| Formula | Space group | System | Functional | Theoretical energy gap [eV] |
|---|---|---|---|---|
| Ba₂N₂At(0 1 0) | C2/c, monoclinic | 4.4 Å thick film | rev-vdW-DF2 | 0.00 |
| Ba2SnTe3 | C2/c | - | hybrid DFT (HSE06) | 2.26 |
| Heusler MnRh₂Al(1 1 0) | - | 6.3 Å thick film | HISS | 0.00 |
| CoPt₃Ni₃ | Imm2, orthorhombic | - | TM | 0.00 |
| ordered Cd₀.₅Zn₀.₅S₀.₇₅Se₀.₂₅ | R3m, rhombohedral | - | hybrid DFT (HSE06) | 2.17 |
| HgZnSeTe | Pmn21 | (100) surface, 8.5 Å film | optPBE-vdW | 1.03 |
| ordered Cd₀.₅Zn₀.₅Te | P3m1, trigonal | - | B1WC | 1.72 |
| CmCl₃(101̄0) | P6₃/m, hexagonal | 12.7 Å thick film | hybrid DFT (HSE06) | 5.32 |
| Ti₃NbFe₂(1 1 0) | P4/mmm, tetragonal | 6.2 Å thick film | hybrid DFT (HSE06) | 0.00 |
| Ca₃Zn₂Si₄(0 1 0) | C2/m, monoclinic | 6.1 Å thick film | hybrid DFT (HSE06) | 0.00 |
| NaAgC2 | P4/mmm | (110) surface, 10.5 Å film | TASK | 2.86 |
| MgTi₂Ir₂ | P4/mbm, tetragonal | - | hybrid DFT (HSE06) | 0.00 |
| ordered In₀.₂Al₀.₈P(1 0 0) | I4̄, tetragonal | 13.1 Å thick film | hybrid DFT (HSE06) | 1.30 |
| ZrTe | P4/nmm, tetragonal | sheet, 3-layer stack | HSE06+D3(BJ) | 0.00 |
| K₃RbAuBr₂Cl | Pm, monoclinic | - | hybrid DFT (HSE06) | 3.81 |
| Mn2IrAl | F-43m | - | hybrid DFT (HSE06) | 0.00 |
| Co₈Cu(0 0 1) | I4/mmm, tetragonal | 3.5 Å thick film | DFT-PBEsol | 0.00 |
| Sc₆BiO₁₂ | R3̄, rhombohedral | - | hybrid DFT (HSE06) | 0.00 |
| Pt₄In(1 0 0) | I4/m, tetragonal | 6.3 Å thick film | r2SCAN+SOC | 0.00 |
| ScBi2AlO6 | P21/c | (010) surface, 5.6 Å film | hybrid DFT (HSE06) | 3.27 |
| ZrNiSi | P6₃mc, hexagonal | - | HSE12s | 0.00 |
| InNiO₃ | Pnma, orthorhombic | - | hybrid DFT (HSE06) | 0.00 |
| MgLaY | - | (100) film, thickness t ≈ 8 Å | rVV10 | 0.00 |
| GaI₂(1 0 0) | C2, monoclinic | 20.6 Å thick film | hybrid DFT (HSE06) | 3.41 |
| PtSi₂ | Pnnm, orthorhombic | - | HISS | 0.00 |
| InI₂(0 0 1) | Pnna, orthorhombic | 5.5 Å thick film | hybrid DFT (HSE06) | 3.17 |
| HfSHBr | R3m, rhombohedral | - | HSE06+D3 | 3.12 |
| Ti₃C₂O(0 1 0) | C2/m, monoclinic | 13.6 Å thick film | DFT (r2SCAN) | 0.00 |
| ordered In₀.₂₅Ga₀.₇₅As₀.₇₅P₀.₂₅ | Cm, monoclinic | - | DFT (r2SCAN) | 0.82 |
| RaBe2P2 | I4/mmm | - | hybrid DFT (HSE06) | 0.96 |
| ordered GaSe₀.₅S₀.₅ | Pm, monoclinic | sheet, 2-layer stack | r2SCAN+D3(BJ) | 2.23 |
| Ti2Ag | I4/mmm | (100) surface, 7.3 Å film | BEEF-vdW | 0.00 |